Simulation summary

formula, space group, system, method, result
MoSi2-type TaNi₂ (110), -, 9.0-Å-thick slab, GGA-PBE, calculated electronic band gap 0.0 eV
hafnium titanate, "P2₁2₁2, orthorhombic", "V_Hf⁰ defect, 24 atoms per supercell", GGA-PBEsol, mean radial displacement of the defect's first coordination shell (positive outward) 0.128 Å; maximum host-atom displacement Δr_max 0.241 Å